Simulation summary

r²SCAN run on amorphous In-Ga oxide (In:Ga = 1:1), In atom (bonded to 5 O; 3.51 Å from the defect) at interstitial H (charge -1; as a hydroxyl; nearest metals Ga at 2.3 Å, Ga at 2.6 Å, In at 2.6 Å, In at 2.9 Å and Ga at 3.1 Å) (remark: not checked against measurements; a learned potential made the glass; metals trap two of the electrons, and in HSE06 such forms are almost never as stable as charge +1; includes a lasting rearrangement of the glass; without the cell's charged background, about 0.2 eV higher per unit of positive charge; with the core hole its sign may differ) finished: In 1s BE shift (initial state only) vs. mean In BE of the defect-free film = 0.12 eV, initial-state indium 1s core-electron binding energy minus that of the same atom without the defect = 0.07 eV
r²SCAN run on amorphous oxide of In and Zn in the atomic ratio 2:1, In atom (bonded to 6 O; 3.32 Å from the defect) at interstitial H (charge -1; as H on metal; nearest metals Zn at 2.0 Å, In at 2.0 Å, Zn at 2.0 Å, Zn at 2.3 Å and Zn at 3.1 Å) (remark: not checked against measurements; a learned potential made the glass; it may ionize in a larger cell; usually not the lowest form at this charge; without the cell's charged background, about 0.2 eV higher per unit of positive charge; with the core hole its sign may differ) finished: In 1s BE shift (initial state only) vs. mean In BE of the defect-free film = -0.29 eV, initial-state indium 1s core-electron binding energy minus that of the same atom without the defect = 0.06 eV
r²SCAN run on amorphous oxide of In and Ga in the atomic ratio 3:1, In atom (bonded to 5 O; 3.23 Å from the defect) at interstitial H (charge -1; as a hydroxyl; nearest metals In at 2.6 Å, In at 2.6 Å, In at 2.9 Å, In at 3.2 Å and In at 3.5 Å) (remark: not checked against measurements; a learned potential made the glass; metals trap two of the electrons, and in HSE06 such forms are almost never as stable as charge +1; without the cell's charged background, about 0.2 eV higher per unit of positive charge; with the core hole its sign may differ) finished: In 1s BE shift (initial state only) vs. mean In BE of the defect-free film = -0.06 eV, initial-state indium 1s core-electron binding energy minus that of the same atom without the defect = -0.04 eV